HISS gives fluorine incorporated in place of oxygen in an amorphous Ga-Zn-O network (Ga-to-Zn ratio of 5 to 1) (on a threefold-coordinated O site with Ga neighbors at 1.84, 1.92 and 1.96 Å in the pristine host) (remark: a learned potential made the glass; not checked against measurements; one site in one model) a Fermi level, counted upwards from the conduction band minimum, at which the ion takes two electrons and parts into a neutral O vacancy and a distant ion (charge +1) of 0.03 eV. ωB97M-V/SMD//B3LYP-D4 predicts that Si–H bond cleavage in the silicon cluster model Si(SiH3)3-H by OH⁻ in aqueous solution (+1 explicit H₂O, etchant 1 mol/L, alternative associative pathway (not the lowest-barrier one found)) (remark: this method missed its lab check; with so few waters the barrier may be far off) has an overall free-energy barrier ΔG‡ (25 °C, largest climb from the reactants or any earlier minimum) of 54.3 kJ/mol.